Calculated properties

| crystal | case | method | remark | result |
|---|---|---|---|---|
| α-cristobalite-type SiO₂(101) with a surface fluorine concentration of 4.9 × 10¹⁸ atoms m⁻² | surface F atom (bonded to Si, and to Zr of the adsorbate; 0.5 Å below the adsorbate-free surface's top heavy atom) beside intact adsorbed Zr(NMe2)4, surface concentration Γ = 0.61 nm⁻² | PBEsol ΔSCF on r2SCAN+rVV10 geometries | its lab check passed, but had no case like this; at best metastable, as a reacted form is lower | core-level F 1s binding energy (from the vacuum level of the adsorbate-free surface, calibrated to one measured line) 691.45 eV |
| Si₀.₅Ge₀.₅(100) with Si–OH and Ge–H on every dimer, alternating sides along the dimer row | F atom (bonded to B; one of 3 alike) of intact adsorbed BF3, surface concentration Γ = 0.82 nm⁻² | HSE06 ΔSCF on r2SCAN+rVV10 geometries | its lab check passed, but had no case like this; one random arrangement of the alloy | core-level F 1s binding energy (from the vacuum level of the adsorbate-free surface, calibrated to one measured line) 690.64 eV |
| clean wurtzite ZnO(101̄0) | F atom (bonded to 3 Zn of the surface) of reacted MoF6 (split into F5MoO (with O from the slab, on Zn) and F (on Zn)), surface concentration Γ = 0.75 nm⁻² | PBEsol ΔSCF on r2SCAN+rVV10 geometries | its lab check passed, but had no case like this; other products may be lower | core-level F 1s binding energy (from the vacuum level of the adsorbate-free surface, calibrated to one measured line) 690.23 eV |
| TiN(001)/a-SiO₂/TiN(001) (+1.7 O/nm²) | added F atom (bonded to 1 Si at 1.65 Å and 1 Ti at 2.21 Å with an angle of 128°; 2.0 Å into the amorphous SiO2 from the electrode's outer plane) at F on O's site (2.0 Å into the amorphous SiO2 from the electrode's outer plane) in a stack | LAK ΔSCF on r2SCAN geometries | atoms' shifts narrowly missed their lab check; one small model of the interface; the oxide's binding energies are probably too high | core-level F 1s binding energy (from the Fermi level, calibrated to one measured line) 687.42 eV |
| clean m-HfO₂(001) | F atom (in F3Si; bonded to Si, and to Hf of the surface) of reacted SiF4 (split into F3Si (on Hf and O) and F (on Hf)), surface concentration Γ = 0.95 nm⁻² | HSE06 ΔSCF on r2SCAN+rVV10 geometries | its lab check passed, but had no case like this; the surface is metastable, as it has a lower form; other products may be lower | core-level F 1s binding energy (from the vacuum level of the adsorbate-free surface, calibrated to one measured line) 693.99 eV |
| amorphous Al2O3 on amorphous In3GaZn2O8 | added F atom (bonded to 1 Al at 1.73 Å; 0.3 Å into the amorphous Al2O3 from the interface) at an O vacancy with added H and F (charge +2; 1.5 Å into the amorphous Al2O3 from the interface) in a stack | PBEsol ΔSCF on HSE06 geometries | atoms' shifts narrowly missed their lab check; one small model of the interface; includes a wider rearrangement of the stack | core-level F 1s binding energy (on a scale that puts the mean O 1s line of the amorphous Al2O3 at 531 eV, calibrated to one measured line of each element) 685.36 eV |
| 4H-SiC(0001), with one H on each top Si atom | F atom (bonded to Si of the surface; one of 2 alike) of reacted ClF3 (split into ClF (with no bond to the surface) and 2 × F (on Si)), coverage 1.02 per nm² | PBEsol ΔSCF on r2SCAN+rVV10 geometries | other products may be lower | core-level F 1s binding energy (from the vacuum level of the adsorbate-free surface, calibrated to one measured line) 690.72 eV |
| clean (0001) surface of hexagonal La₂O₃ | F atom (bonded to C, and to La of the surface) of intact adsorbed hexafluoroacetylacetone (enol), surface concentration Γ = 0.83 nm⁻² | PBEsol ΔSCF on r2SCAN+rVV10 geometries | its lab check passed, but had no case like this; a little less sure, as it converged slowly | core-level F 1s binding energy (from the vacuum level of the adsorbate-free surface, calibrated to one measured line) 692.72 eV |
| AlN(0001), with three F for every four top Al atoms | surface F atom (bonded to Al, and to Zr of the adsorbate; 0.1 Å below the adsorbate-free surface's top heavy atom; one of 2 alike) beside intact adsorbed ZrCl4, coverage 1.00 per nm² | PBEsol ΔSCF on r2SCAN+rVV10 geometries | its lab check passed, but had no case like this; the slab has an unscreened polarization field; the slab's own field lowers the top's lines by roughly 0.55 eV against the substrate's; a bond of the surface opens | core-level F 1s binding energy (from the vacuum level of the adsorbate-free surface, calibrated to one measured line) 692.28 eV |
| Si(100)-(2×1) with two F atoms per dimer, one at each end | surface F atom (bonded to Si, and to Al of the adsorbate; 0.1 Å above the adsorbate-free surface's top heavy atom) beside intact adsorbed AlMe3, surface concentration Γ = 0.85 nm⁻² | HSE06 ΔSCF on r2SCAN+rVV10 geometries | its lab check passed, but had no case like this; at best metastable, as a reacted form is lower | core-level F 1s binding energy (from the vacuum level of the adsorbate-free surface, calibrated to one measured line) 692.49 eV |
| TiN(111), with a full layer of NH in the places of the next N | F atom (bonded to B; accepting an H bond from N; one of 3 alike) of intact adsorbed BF3, coverage 1.08 per nm² | RPBE ΔSCF on r2SCAN+rVV10 geometries | its lab check passed, but had no case like this; an idealized termination | core-level F 1s binding energy (from the Fermi level, calibrated to one measured line) 685.61 eV |
| pristine β-Si₃N₄(0001) | F atom (bonded to C; F-C 1.39 Å; one of 3 alike) of intact adsorbed hexafluorobutadiene, surface concentration Γ = 0.67 nm⁻² | HSE06 ΔSCF on r2SCAN+rVV10 geometries | its lab check passed, but had no case like this; the surface is metastable, as it has a lower form; at best metastable, as a reacted form is lower | core-level F 1s binding energy (from the vacuum level of the adsorbate-free surface, calibrated to one measured line) 692.09 eV |